* ordered K0.5Na0.5CdSb in P-3m1, strontium dopant on a potassium site, 1 of 4 replaced: MACE-MPA-0 (machine-learned potential) substitution energy E_sub -0.76 eV
* MgHf2C in R-3m, B substituting for C, 1 in 13: HSE06 (remark: doubtful) substitution energy E_sub 0.93 eV
* MgCd2Zn3O6 in Pm, indium dopant on a cadmium site (site 1 of 2), 1 of 4 replaced: PBEsol substitution energy E_sub -0.83 eV
* Bi3SbS3Te3 in Cm, phosphorus dopant on a sulfur site (next to 3 Bi), 1 of 9 replaced: r2SCAN+D3(BJ) substitution energy E_sub 1.85 eV
* D019 WIr3, ruthenium dopant on a tungsten site, 1 of 6 replaced: SG4 (remark: doubtful: it includes the strain energy of another functional's geometry) substitution energy E_sub 1.70 eV
* In3Ga2AlAs6 in P1, Si substituting for As (site 1 of 3), 1 in 18: HSE06 substitution energy E_sub 1.97 eV
* SnGe5SeTe5 in P1, copper dopant on a tin site, 1 of 4 replaced: optB88-vdW (remark: doubtful: it includes the strain energy of another functional's geometry) substitution energy E_sub 0.98 eV
* Ba6Mg7 in R-3m, lead dopant on a magnesium site (3-fold site), 1 of 14 replaced: LDA (remark: doubtful: it includes the strain energy of another functional's geometry) substitution energy E_sub -1.21 eV
* ordered Mg2Si0.25Sn0.75 in Pm-3m, bismuth dopant on a tin site, 1 of 6 replaced: PBEsol (remark: doubtful) substitution energy E_sub 0.07 eV
* Cd3Zn2SeTe4 in F222, Sb substituting for Te (next to 2 Cd and 2 Zn), 1 in 12: r2SCAN substitution energy E_sub 1.75 eV
* austenite (elemental iron), substitutional aluminum impurity, 1 of 27 replaced: HSE06 (remark: doubtful: it includes the strain energy of another functional's geometry) substitution energy E_sub -0.45 eV
* CdSnPAs in P1, selenium dopant on a phosphorus site, 1 of 10 replaced: r2SCAN (remark: doubtful) substitution energy E_sub 0.02 eV